[r²SCAN+SOC] Y4Ir2Pd intermetallic (R-3m): density of states N(E) averaged over approximately E_F ± 0.4 eV = 0.487 states/eV per atom
[r²SCAN+SOC] Mo2Nb2S3Se5 (P3m1), Te substitutional on Se (site 2 of 5), 1 in 15: density of states N(E) averaged over approximately E_F ± 0.4 eV = 0.416 states/eV per atom
[vdW-DF3-opt1] Bi4SeS (P-3m1), I substitutional on Se, 1 in 6: density of states N(E) averaged over approximately E_F ± 0.4 eV = 0.458 states/eV per atom
[OFR2] Ti3Ta2NbRu6 (P-3m1), neutral Ta-on-Ru antisite (next to 4 Ta and 4 Ti), 36-atom cell: density of states N(E) averaged over approximately E_F ± 0.4 eV = 0.856 states/eV per atom